DFT results

According to r²SCAN+rVV10, Fr₂NaLaAt₆ in No. 225 has a distance between the nearest sodium and astatine atoms of 3.14 Å, a distance between the nearest lanthanum and astatine atoms of 3.21 Å and a distance between the nearest francium and astatine atoms of 4.49 Å.
According to r2SCAN, Y3ONTe2 in Pnma has an E above hull of 0.0 meV atom⁻¹, an atomization energy per atom of 5.84 eV per atom, a volumetric mass density of 5.60 g/cm^3 and a formation energy with SOC of -2.332 eV per atom.
At the r²SCAN+rVV10 level, BaSn₂S₅ in No. 56 shows a 5p-projected electron count per Ba site in the occupied bands of 6.0, a centroid of the occupied Ba 5p PDOS (E_VBM = 0) of -11.76 eV, a 5s-projected electron count per Sn site in the occupied bands of 1.2, a centroid of the occupied Sn 5s PDOS (E_VBM = 0) of -7.77 eV, a 5p-projected electron count per Sn site in the occupied bands of 2.0 and a 3p-projected electron count per S site in the occupied bands of 4.8.
At the r2SCAN level, ThAg₅ in No. 216 shows a mean Bader basin volume V_Bader of Th of 23.1 Å³ and a mean Bader basin volume V_Bader of Ag of 19.4 Å³.